First-principles data

Q: What does DD-RSH-CAM give for a neutral vacancy on the Cr sublattice in Ca₂CrTaO₆ in #12 (supercell of 40 atoms) (remark: not the ground state)?
A: The net spin magnetisation per cell is 6 μB and the highest spin moment of any atom is 1.888 μB.

Task: estimate the mBEEF result for a neutral H interstitial in GeSi11 in R3 (48-atom cell) (remark: doubtful: the moment doesn't fit the electron count, so bands are partly filled on this k-mesh).
Answer: net spin magnetisation per cell 0.750 μB and highest spin moment of any atom 0.083 μB

Task: estimate the vdW-DF-cx result for Pt substituting for Ag in AgNCO in #11 (1 out of 8).
Answer: net spin magnetisation per cell 0.996 μB and highest spin moment of any atom 0.382 μB

Q: What does DFT (LDA) give for Re substituting for Si in tribarium silicate in #140 (1 out of 4)?
A: The net spin magnetisation per cell is 1 μB and the highest spin moment of any atom is 0.574 μB.

Task: estimate the DFT (r2SCAN) result for Co substituting for Os in Y₄OsBr₄ in #15 (1 out of 4).
Answer: net spin magnetisation per cell 1 μB and highest spin moment of any atom 1.561 μB

Q: What does r²SCAN+D3(BJ) give for a neutral vacancy on the Br sublattice (site 6 of 6) in CsLi₂YBr₆ in #1 (supercell of 30 atoms)?
A: The net spin magnetisation per cell is 1 μB and the highest spin moment of any atom is 0.171 μB.

Q: What does hybrid DFT (HSE06) give for a neutral vacancy on the P sublattice (site 1 of 3) in In₂PSb in #6 (supercell of 24 atoms) (remark: doubtful)?
A: The net spin magnetisation per cell is 0.000 μB and the highest spin moment of any atom is 0.000 μB.

Q: What does r²SCAN+D3(BJ) give for Mg substituting for Bi in demicheleite-(Cl) (BiSCl) in Pnma (25% Mg)?
A: The net spin magnetisation per cell is 1 μB and the highest spin moment of any atom is 0.402 μB.